With r²SCAN+rVV10, we obtain for the etch step (*NH)(*O)2SiF + H2O(g) → (*NH)(*O)SiF(OH) + *OH (H2O breaking the Si-O back bond; NH in place of one of the site's O neighbours) on hydroxylated α-cristobalite SiO<sub>2</sub>(101) (4.9 OH/nm², single silanols) (simulation box with 1.63 nm² in-plane area) (remark: charges from the smooth valence density) an atoms-in-molecules charge on the reacting silicon atom in the transition structure of 3.22 e and an atoms-in-molecules charge on the reacting hydrogen atom in the transition structure of 0.66 e.
With r²SCAN+rVV10, we obtain for the etch step (*N)2(*NH)Si(NH2) + HF(g) + HF(g) → (*N)2SiF(NH2)···*NH2 + HF(g) (HF adding across the Si-N back bond (to *NH), with a second HF as the proton's relay) on Si<sub>3</sub>N<sub>4</sub>(0001) (β phase) covered by NH<sub>2</sub> at 6.0 per nm² and NH at 6.0 per nm² (periodic surface cell, 1.50 nm² in area) (remark: the saddle covers only part of the step) a q<sub>TS</sub>(Si) of the reacting atom (Bader) of 3.21 e and a q<sub>TS</sub>(N) of the reacting atom (Bader) of -1.97 e.